With r2SCAN+D3(BJ), we obtain for CH3N3O2Se in P-1 (at 4 GPa) (remark: without LO-TO splitting) an ω_max(Γ) of 3216 cm⁻¹.